Simulation summary

Calculations on the (10-10) surface of Ba7Cl2F12 (P-6) (another cut) with r2SCAN yield a surface energy of 0.52 J/m². With r2SCAN, we obtain for the (112̄0) facet of CuIr₂O₆ (P321) a surface energy of 1.57 J/m².